formula, space group, functional, unscreened plasma energy of the conduction electrons [eV], minimum unscreened ħω_p over polarizations [eV], lowest bulk plasmon energy [eV], percentage of solar radiation absorbed by an opaque slab [%], luminous transmittance T_lum for a 10 nm thin film [%], spectral width of the indefinite-permittivity range [eV]
NbVCo, Imma, r²SCAN, 3.17, 3.10, 9.89, 37, 13, 0.00